Simulation summary

Within rev-vdW-DF2, NiCp(NO) adsorbed on Ni-terminated δ-Ni2Si(100) (axes b < a < c) precovered with 2.9 N(CH3)2 per nm² (1.05 nm² cell) (remark: the layer rearranges into a higher form than its reference, and a lower one may exist; an adsorbate's ring lies on the surface, and has nearly left its metal) is found to have a d(Ni–N) in the adsorbate of 1.84 Å and a d(N–O) in the adsorbate of 1.21 Å. Ni(Me-amd) adsorbed on Ni/Si-terminated NiSi(010) (axes b < a < c) (Me-amd: N,N'-dimethylacetamidinate) was studied in rev-vdW-DF2, where its d(Ni–N) in the adsorbate equals 2.04 Å.